PET-OMAD-S (machine-learned potential) predicts that Ag3HfNaSe4 (space group #215) has a formation energy of -0.65 eV atom⁻¹. DFT (PBEsol) gives CdClFrI2 (space group #123) (remark: doubtful: the cell and its end members may not have kept one structure) a ΔE_mix vs. Pm-3m FrCdCl3 and Pm-3m FrCdI3 of 20.62 meV/atom. DFT (LDA) predicts that O16Sn7Zr (space group #1) has a calculated band-gap energy of 1.31 eV. N12 gives ZnHg3Se4 (space group Amm2) a volume of 27.7 Å³/atom. DFT (LDA) gives CCuN (space group #160) (remark: doubtful: it relaxed to a cell whose proportions differ from the given one's by over 8%) a softest optical mode frequency at q = 0 (negative if unstable) of 115.3 cm⁻¹. PET-MAD-S 1.6 (machine-learned potential) gives Cs2F4Zn (space group #139) a softest optical mode frequency at q = 0 (negative if unstable) of 63.48 cm⁻¹, an isotropic average of the lattice thermal conductivity tensor at 300 K of 1.677 W/(m·K), a lattice contribution to the thermal conductivity normal to the c axis at 300 K of 2.076 W/(m·K), a phonon thermal conductivity along the c-axis at 300 K of 0.879 W/(m·K) and a directionally averaged lattice thermal conductivity at 300 K without isotope scattering of 1.678 W/(m·K). DFT (r2SCAN) gives Pb4SSe2Te (space group #10) (+0.8% (001) biaxial strain) a lattice constant a of 7.682 angstrom, a lattice parameter b of 4.437 angstrom, a c-axis length of 7.574 angstrom, a calculated density of 7.837 g/cm^3, an avg. NN distance rNN of 3.085 angstrom and a shortest S–neighbor distance in the first coordination shell of 3.066 angstrom. DFT (r2SCAN) predicts that CdMg2Se4Zn (space group #8) (+1% (010) biaxial strain) has a static k value of 8.3.